Calculated properties

Task: estimate the r2SCAN+rVV10 result for a capacitor at V = 0 (film: wurtzite AlN (0001), both electrodes: NbN (111) with N termination) (8 cation planes thick, rock-salt NbN strained to fit the film, abrupt single-domain model, at the interface that the polarization points away from) (remark: not checked against measurements; an electrode reconstructed).
Answer: number of contacts from film N to electrode Nb, normalized by interface area 12.0 per nm², shortest distance from a film nitrogen atom to an electrode niobium atom 2.37 Å, average length of interfacial contacts between N atoms of the film and Nb atoms of the electrode 2.37 Å, number of contacts from film Al to electrode Nb, normalized by interface area 36.0 per nm², shortest distance from a film aluminum atom to an electrode niobium atom 3.39 Å and average length of interfacial contacts between Al atoms of the film and Nb atoms of the electrode 3.39 Å